elementary step Mo((CH3)3CN)2* → Mo((CH3)3CN)* + (CH3)3CN* on molybdenum (321); r2SCAN+rVV10//rev-vdW-DF2 (remark: the same calculation in rev-vdW-DF2 missed its lab check); E_TS − E_IS, with the adsorbed reactant as initial state: 0.67 eV